Relaxed structures from a DFT study of interstitial W in MgZnSe2 (P-4m2)

They can include metastable forms and reference structures, such as a clean host or a free molecule. Learned potentials proposed many of the starting structures, and made any amorphous part.

A periodic cell (Mg12Se24WZn12), relaxed in DD-RSH-CAM:
49
Lattice="-4.0806 -8.1612 -5.8158 4.0806 -8.1612 5.8158 -8.1612 4.0806 5.8158" pbc="T T T"
Zn -6.097 -6.225 -2.973
Zn -2.022 -10.318 -2.792
Zn -2.048 -6.031 -2.801
Se -5.968 -4.114 -1.668
Se -2.049 -12.326 -1.476
Se -6.151 -8.164 -1.464
Se -2.08 -8.185 -1.451
Se -2.016 -4.012 -1.507
Mg -7.921 -4.081 -0.143
Mg -4.113 -8.17 0.035
Mg -4.063 -4.083 0.002
Mg -8.18 -8.1 0.062
Se -0.009 -14.459 1.416
Se -0.018 -10.233 1.407
Se -4.091 -6.111 1.521
Se -0.035 -6.075 1.455
Se -8.129 -5.982 1.483
Se -8.141 -2.168 1.465
Se -4.071 -2.036 1.497
Se 0.01 -1.917 1.459
Se -4.126 -10.214 1.551
W -10.197 -4.091 1.555
Zn -2.02 -10.174 2.851
Zn -6.122 -6.057 2.934
Zn -2.045 -6.1 2.909
Zn -6.119 -2.089 2.887
Zn -2.016 -1.982 2.888
Zn -6.119 -10.21 3.032
Se 1.874 -8.179 4.158
Se -2.076 -8.158 4.291
Se -6.109 -8.126 4.332
Se -2.027 -4.046 4.291
Se -6.099 -0.033 4.322
Se -6.084 -4.058 4.366
Se -6.102 -12.245 4.512
Mg 3.865 -8.202 5.628
Mg -8.143 -8.268 5.821
Mg -0.053 -8.154 5.816
Mg -8.172 -4.057 5.784
Mg -4.026 -4.064 5.849
Mg -0.024 -4.078 5.842
Mg -8.129 0.084 5.816
Mg -4.081 -8.217 5.854
Se -4.023 -6.132 7.337
Se -0.035 -6.124 7.343
Se -4.038 -2.017 7.363
Zn -6.147 -6.14 8.6
Zn -6.154 -2.038 8.633
Zn -2.027 -6.112 8.833

A periodic cell (Mg12Se24WZn12, charge -1, net moment 1 μB), relaxed in DD-RSH-CAM with forces of up to 0.13 eV/Å left:
49
Lattice="-4.0806 -8.1612 -5.8158 4.0806 -8.1612 5.8158 -8.1612 4.0806 5.8158" pbc="T T T"
W -3.235 -8.199 -2.986
Zn -6.263 -5.925 -2.932
Se -5.932 -8.168 -1.699
Se -1.953 -12.232 -1.574
Se -2.012 -4.109 -1.555
Se -6.331 -4.072 -1.407
Se -2.091 -8.209 -0.883
Mg -4.167 -4.115 -0.163
Mg -4.019 -12.181 -0.094
Mg -7.985 -8.208 -0.14
Mg -4.276 -8.129 0.257
Mg -9.294 -4.093 0.938
Se -7.837 -6.208 1.326
Se -0.244 -14.378 1.408
Se -4.11 -2.064 1.387
Se -0.182 -2.001 1.362
Se -7.943 -1.943 1.356
Se 0.009 -10.316 1.502
Se 0.092 -6.021 1.453
Se -4.111 -10.266 1.552
Se -4.04 -5.997 1.556
Zn -9.848 -6.153 2.772
Zn -1.948 -6.095 2.83
Zn -2.13 -2.131 2.789
Zn -9.95 -2.021 2.791
Zn -6.113 -10.269 2.946
Zn -2.037 -10.325 2.944
Zn -6.063 -2.017 2.869
Zn -6.042 -6.102 2.957
Se 1.977 -8.163 4.151
Se -1.97 -8.149 4.173
Se -6.112 -12.284 4.304
Se -6.068 -8.183 4.301
Se -2.017 -4.078 4.277
Se -6.107 -4.043 4.318
Se -6.011 0.024 4.267
Mg 0.014 -8.151 5.749
Mg -3.97 -8.109 5.704
Mg -8.096 0.051 5.705
Mg -8.106 -8.247 5.787
Mg -4.04 -4.083 5.794
Mg -7.994 -4.105 5.985
Se -0.073 -6.089 7.207
Se -4.083 -6.121 7.272
Se -4.011 -2.029 7.259
Zn -6.114 -6.184 8.687
Zn -2.046 -6.093 8.669
Zn -6.046 -1.999 8.668
Mg -4.16 -4.091 11.456

A periodic cell (Mg12Se24WZn12, charge -2, net moment 2 μB), relaxed in DD-RSH-CAM:
49
Lattice="-4.0806 -8.1612 -5.8158 4.0806 -8.1612 5.8158 -8.1612 4.0806 5.8158" pbc="T T T"
W -3.356 -8.19 -3.115
Zn -6.309 -5.905 -2.922
Se -5.97 -8.159 -1.703
Se -1.946 -12.221 -1.559
Se -2.014 -4.117 -1.531
Se -6.34 -4.047 -1.397
Se -1.965 -8.227 -0.992
Mg -4.168 -4.123 -0.161
Mg -4.009 -12.182 -0.093
Mg -7.972 -8.166 -0.099
Mg -4.134 -8.129 0.099
Mg -9.348 -4.086 0.949
Se -0.291 -2.041 1.306
Se -0.372 -14.327 1.361
Se -7.859 -6.189 1.388
Se -4.14 -2.069 1.391
Se -7.97 -1.943 1.423
Se 0.043 -10.29 1.533
Se -4.083 -10.225 1.506
Se 0.135 -6.053 1.485
Se -4.018 -6.04 1.518
Zn -9.952 -6.11 2.819
Zn -1.936 -6.111 2.81
Zn -10.046 -2.058 2.846
Zn -2.157 -2.132 2.802
Zn -2.026 -10.318 2.927
Zn -6.079 -10.25 2.914
Zn -6.013 -6.119 2.94
Zn -6.072 -2.016 2.891
Se -6.071 -12.275 4.249
Se -1.96 -8.151 4.186
Se 2.033 -8.163 4.185
Se -6.055 -8.19 4.315
Se -6.053 -4.058 4.322
Se -2.009 -4.095 4.277
Se -6.007 0.026 4.299
Mg -3.958 -8.147 5.731
Mg -8.107 0.009 5.73
Mg -8.11 -8.208 5.805
Mg 0.046 -8.16 5.75
Mg -4.013 -4.085 5.814
Mg -7.982 -4.109 5.955
Se -0.113 -6.096 7.199
Se -4.098 -6.136 7.274
Se -4.002 -2.02 7.263
Zn -6.1 -6.185 8.734
Zn -2.069 -6.109 8.672
Zn -6.019 -1.998 8.711
Mg -4.074 -4.078 11.486

A periodic cell (Mg12Se24WZn12, charge -1, net moment 3 μB), relaxed in DD-RSH-CAM:
49
Lattice="-4.0806 -8.1612 -5.8158 4.0806 -8.1612 5.8158 -8.1612 4.0806 5.8158" pbc="T T T"
W -3.354 -8.171 -3.131
Zn -6.285 -5.95 -2.92
Se -5.935 -8.164 -1.672
Se -1.977 -12.198 -1.588
Se -2.022 -4.138 -1.556
Se -6.334 -4.083 -1.406
Se -1.979 -8.294 -1.012
Mg -4.167 -4.122 -0.157
Mg -4.017 -12.179 -0.078
Mg -7.96 -8.197 -0.082
Mg -4.129 -8.149 0.177
Mg -9.187 -4.091 0.927
Se -0.347 -14.363 1.305
Se -0.254 -2.001 1.265
Se -7.822 -6.211 1.404
Se -4.109 -2.067 1.389
Se -7.915 -1.935 1.428
Se -0.001 -10.301 1.517
Se -4.004 -6.032 1.523
Se 0.097 -6.031 1.453
Se -4.099 -10.251 1.552
Zn -9.893 -6.102 2.792
Zn -1.936 -6.096 2.833
Zn -9.968 -2.064 2.821
Zn -2.129 -2.106 2.794
Zn -6.02 -2.024 2.914
Zn -2.04 -10.322 2.956
Zn -6.08 -10.247 2.977
Zn -5.975 -6.114 2.969
Se 1.868 -8.157 4.085
Se -2.002 -8.145 4.19
Se -6.056 -8.177 4.34
Se -6.052 -4.057 4.34
Se -1.998 -4.067 4.268
Se -5.981 0.021 4.311
Se -6.145 -12.268 4.355
Mg 3.872 -8.165 5.522
Mg -8.104 0.008 5.692
Mg -8.135 -8.189 5.771
Mg -3.97 -8.114 5.756
Mg -0.025 -8.144 5.769
Mg -3.998 -4.082 5.82
Mg -7.986 -4.106 5.965
Se -0.104 -6.083 7.23
Se -4.071 -6.115 7.313
Se -3.985 -2.033 7.297
Zn -6.127 -6.216 8.681
Zn -2.044 -6.096 8.725
Zn -6.05 -1.963 8.655

A periodic cell (Mg12Se24WZn12, charge +2, net moment 2 μB), relaxed in DD-RSH-CAM:
49
Lattice="-4.0806 -8.1612 -5.8158 4.0806 -8.1612 5.8158 -8.1612 4.0806 5.8158" pbc="T T T"
Zn -6.023 -6.129 -2.854
Zn -2.102 -6.126 -2.931
Se -2.18 -3.96 -1.551
Se -2.031 -12.218 -1.509
Se -6.169 -8.197 -1.544
Se -2.039 -8.144 -1.508
Se -5.987 -4.052 -1.407
Mg -4.109 -8.187 -0.061
Mg -0.02 -12.242 0.031
Mg -8.16 -4.036 0.036
Mg -4.048 -4.38 0.197
Se -4.086 -2.038 1.242
Se -0.018 -6.063 1.442
Se -0.024 -14.3 1.476
Se -4.201 -10.182 1.502
Se -8.138 -6.106 1.48
Se -8.204 -1.997 1.52
Se 0.021 -2.039 1.469
Se 0.086 -10.166 1.583
Se -4.054 -6.325 1.661
Zn -2.267 -10.204 2.841
Zn -6.143 -2.028 2.821
Zn -2.021 -2.03 2.8
Zn -10.176 -6.1 2.882
Zn -6.169 -6.126 2.949
Zn -1.948 -6.104 2.924
Zn 1.97 -6.08 2.88
Zn -6.213 -10.148 2.976
Se -2.052 -4.034 4.235
W -0.049 -10.19 4.258
Se 1.889 -8.25 4.277
Se -6.113 -4.038 4.262
Se -6.123 -0.012 4.251
Se -6.139 -12.184 4.361
Se -1.877 -8.171 4.376
Se -6.127 -8.129 4.378
Mg -0.019 -4.017 5.743
Mg -8.177 0.057 5.74
Mg -4.036 -8.188 5.783
Mg 4.019 -8.189 5.79
Mg -8.143 -4.026 5.792
Mg -4.07 -3.993 5.756
Mg -4.119 -0.011 5.823
Mg 0.018 -7.848 6.032
Se -3.853 -6.083 7.191
Se -4.128 -2.045 7.359
Se 0.082 -5.875 7.466
Zn -5.811 -6.107 8.495
Zn -1.973 -6.059 8.815
